DFT results

Crystal & Symmetry & Case & Theory & Lowest ω_opt(Γ) (< 0 if imaginary) [cm⁻¹] \\
\hline
MoCr2Nb2Ta & Cmmm & -1.2% biaxial strain in the (010) plane & r2SCAN & 76.72 \\
ZrTe2 & R-3m & +1.2% uniaxial strain along [11-20] & rVV10 & 93.04 \\